DFT results

t-ZrO2 (structure from r2SCAN relaxation) was studied in r2SCAN with independent particles and r2SCAN's gap, at 589 nm, where its refr. index equals 2.32 and its linear birefringence equals 0.131. In experiments on ZrO2 (phase not stated), the size of the birefringence is 0.07. In experiments on ZrO2 (tetragonal, P42/nmc), the refractive index is 2.05 (film, visible region, approximate).